1. clean GaAs(111)A-(2×2) surface, neutral Se atom on As's site, 1.66 nm² cell: r2SCAN+rVV10 (remark: includes a rearrangement of the surface) mean length of the Se atom's bonds to the host (in the second atomic layer (a fourfold site)) 2.59 Å